crystal & system & functional & remark & inward force on the departing fragment at 13.36 fs [eV/Å] & inward force on the departing fragment at 24.59 fs [eV/Å] & inward force on the departing fragment at 39.11 fs [eV/Å] & inward force on the departing fragment at 55.69 fs [eV/Å] & inward force on the departing fragment at 76.81 fs [eV/Å] & inward force on the departing fragment at 101.27 fs [eV/Å] \\
\hline
reconstructed clean monoclinic HfO$_{2}$(001) after O → 2 F replacement at a density of 11.4 per nm² & recoil ejection of HfF from the surface, kick along the outward normal to the group HfF as a whole with ligands that it shared with its neighbours, which has 2 Hf-O, 4 Hf-F and 1 F-Hf bonds to the surface and whose Hf lies 1.22 Å below the highest atom, 1.06 nm² cell at 0 K, one trajectory after a recoil of 20.23 eV, the departing fragment being the kicked atoms with any ligands that hung on them, less any that have broken away & r²SCAN molecular dynamics & may be off, as the trajectory didn't conserve energy well & 7.45 & 6.71 & 6.76 & 6.60 & 4.29 & 1.32 \\